Zr6Si2P in #189 was studied in DFT (PBEsol) (remark: without LO-TO splitting), where its top optical phonon equals 393 cm-1.